DFT results

## VW2GeSi5 [I4mm], (110) surface plane, 4.5 Å film
PET-OMat-S (machine-learned potential) results
E_surf: 1.87 J/m²

## Ca3Ni2Sn4 [C2/m], substitutional Ga impurity at the Sn site (GaSn) (9-fold site), 1 in 16
HSE06 results
near-Fermi-level density of states (DOS, window half-width ≈ 0.4 eV): 0.373 states/eV per atom

## KNa2YBrCl5 [P1]
HSE06 results
m_e*: 0.43 m_0

## ScMnGe [P4/nmm]
PBEsol results
lowest Γ-point phonon frequency excluding acoustic modes (imaginary reported as negative): 126.5 1/cm